According to LDA, BeAl (P-6m2) (at 4 GPa) has a change in volume of -3.695 %.
At the PBE level, Sn4GeSeTe4 (R3m) (at 1.5 GPa) shows a change in volume of -4.197 %.
At the PBEsol level, MgSnN2 (P3m1) (at 10 GPa) shows a change in volume of -6.755 %.
According to PBE, Zn2SnGeO6 (R3) (at 12 GPa) has a change in volume of -6.624 %.
According to r2SCAN, TaNbP2 (P-6m2) (at 4 GPa) has a change in volume of -1.944 %.
According to rev-vdW-DF2, PbSi4CGe4 (R3m) (at 6 GPa) has a change in volume of -8.916 %.
According to PBE, Al2PBr (R-3m) (at 2 GPa) has a change in volume of -3.811 %.
At the PBEsol level, TaVSe5 (I4mm) (at 2 GPa) shows a change in volume of -4.356 %.